- orthorhombic Hf₄Zr₂GaBi₂ [Amm2, no. 38]: LAK electronic DOS in a window of about ±0.4 eV centered on the Fermi energy 0.361 states/eV per atom
- tetragonal Pt₂PdAu₉ [P4/mmm, no. 123], neutral point defect V_Au (site 1 of 4), 24-atom host supercell: r2SCAN meta-GGA electronic DOS in a window of about ±0.4 eV centered on the Fermi energy 0.433 states/eV per atom
- AlB2 [P6/mmm], As substituting for Al, 1 in 18: r2SCAN meta-GGA electronic DOS in a window of about ±0.4 eV centered on the Fermi energy 0.107 states/eV per atom
- ζ′-Au₅Sn, point defect Pb_Au (next to 9 Au and 3 Sn), sublattice concentration 1/20: r2SCAN meta-GGA (remark: doubtful) electronic DOS in a window of about ±0.4 eV centered on the Fermi energy 0.260 states/eV per atom